Computed values

substitutional nitrogen impurity (N_O) in an amorphous oxide of Ga and Zn in the atomic ratio 5:1, charge +1, as N bonded to an O, with O bonded to Ga at 2.04 Å, Zn at 2.27 Å, and N bonded to Ga at 1.89 Å, Ga at 1.94 Å, Ga at 2.04 Å / r²SCAN (remark: a learned potential made the glass) / O–N bond length 1.484 Å / highest defect-mode frequency in the harmonic, fixed-host approximation 834 cm-1 / net charge on that O (Bader partitioning) -0.83 e / net charge on that N (Bader partitioning) -0.95 e
gaseous AsH2⁺, singlet, cation of: arsenic dihydride / ωB97X-D3(BJ) / central atom–ligand distance d(As–H) 1.522 Å / H–As–H valence angle 92 degrees
F on O's site in amorphous In-Ga-Zn oxide (In:Ga:Zn = 3:1:1), at an O site originally bonded to Zn at 1.91 Å, In at 2.02 Å, In at 2.03 Å / HSE06 (relaxed in HSE06) (remark: a learned potential made the glass; not checked against measurements; one site in one model) / ΔE for filling V_O with ½F₂ (q = 0 → +1, E_F = E_CBM, negative if favorable) -3.72 eV
Cu(100), with half a layer of Cl in fourfold hollows (c(2×2)), reaction BuSH → SBu* + H* (by S-H scission, on the surface's metal atoms; BuSH = butanethiol), 1.01 nm² cell, gas at 10 Pa / transition-state theory on optB88-vdW//r2SCAN+rVV10 (remark: r2SCAN+rVV10 missed its lab check on sticking probabilities; assumes that the H is carried off; other bonds change too; with estimated vibrations) / log10 of the net turnover frequency in s⁻¹ at 150 °C, neglecting competing reactions -14.1 / log10 of the net turnover frequency in s⁻¹ at 250 °C, neglecting competing reactions -11.6 / log10 of the net turnover frequency in s⁻¹ at 350 °C, neglecting competing reactions -10.0 / log10 of the net turnover frequency in s⁻¹ at 450 °C, neglecting competing reactions -8.7
Al(111) with one top-layer Al atom replaced by As / rev-vdW-DF2 / As height above the topmost atoms of the clean surface 0.16 Å / deviation of the arsenic atom from the regular lattice position 0.66 Å / distance between As and the closest Al atom 2.57 Å / net Bader charge of As -1.41 e / maximum displacement of the host atoms 0.28 Å
bare RuAl(110), Cl atom (bonded to Si, and to Ru of the surface; one of 4 alike) of intact adsorbed Si2Cl6, coverage 1.00 per nm² / PBEsol ΔSCF on r2SCAN+rVV10 geometries (remark: its lab check passed, but had no case like this; at best metastable, as a reacted form is lower) / chlorine 2p3/2 electron binding energy below the Fermi level after calibration against a single experimental peak 200.48 eV
La₃In₄Ge (space group I4/mcm, No. 140), r2SCAN structure / HSE06 + Boltzmann transport with a constant mean free path (remark: the same calculation in r2SCAN missed its lab check; the mean Hall coefficient's sign depends on the scattering that is assumed) / apparent carrier density 1/(e·abs(⟨R_H⟩)) at 295 K 13.3 ×10²² cm⁻³ / μ_H/λ at 295 K (mean free path λ in nm) 0.157 cm²/(V s)
amorphous multicomponent oxide with In, Ga and Zn cations in a mole ratio of 1:2:1, O atom (bonded to 1 Ga and 2 Zn; 3.62 Å from the defect) at an O vacancy (charge +2; the missing O was bonded to 1 In, 2 Ga and 1 Zn; nearest metals Ga at 2.4 Å, Zn at 2.5 Å, In at 2.5 Å, Ga at 2.8 Å and Ga at 3.6 Å) / LAK on r2SCAN geometries (remark: such values missed their lab check; a learned potential made the glass) / oxygen-17 quadrupolar coupling C_Q 5.29 MHz